Computed values

CCSD(T)//ωB97X-D3(BJ) run on gaseous MoO2H, name: hydridodioxomolybdenum (remark: not checked against measurements) finished: vertical ionization energy = 9.04 eV, adiabatic ionization energy (the cation is rearranged) = 8.17 eV, vertical electron affinity = 1.66 eV, adiabatic electron affinity = 2.21 eV, anion vertical detachment energy = 2.70 eV
ωB97M-V//ωB97X-D3(BJ) run on gaseous SiF(NH2), name: amidofluorosilicon (remark: not checked against measurements) finished: vertical ionization energy = 9.80 eV, adiabatic ionization energy = 9.37 eV
B2GP-PLYP-D3(BJ)//ωB97X-D3(BJ) run on gaseous Hf(GeH3)Cl3, name: trichloro(germyl)hafnium (remark: not checked against measurements) finished: vertical ionization energy = 9.66 eV, adiabatic ionization energy = 8.93 eV, vertical electron affinity = 0.89 eV, adiabatic electron affinity = 1.28 eV, anion vertical detachment energy = 2.02 eV
PBE0-D3(BJ)//ωB97X-D3(BJ) run on gaseous AlCl2(NHMe), name: dichloro(methylamido)aluminium finished: vertical ionization energy = 9.37 eV